PBE gives In₂GaAlS₆ (P6̄m2) an average electron effective mass of 0.10 m_e.
PBEsol gives Li2SnTeO6 (R3) an average electron effective mass of 0.47 m_e.
PBE+D3(BJ) gives BiIn₂GaSe₆ (R3) (+5.4% shear strain between [11-20] and [0001]) an average electron effective mass of 0.24 m_e.
PBEsol predicts that lanthanum metaborate (LaB₃O₆) (C2) has an average electron effective mass of 1.64 m_e.
mBJ predicts that Sn2TiSiO8 (I-4m2) has an average electron effective mass of 0.60 m_e.
r2SCAN gives ordered Ge₀.₁Si₀.₉ (Cm) (at 1.5 GPa) an average electron effective mass of 0.27 m_e.
r²SCAN+D3(BJ) gives ordered Na₀.₅Li₀.₅C (Imm2) an average electron effective mass of 0.76 m_e.
PBE predicts that GeSi3O8 (Cmmm) (-0.75% uniaxial strain along [010]) has an average electron effective mass of 0.40 m_e.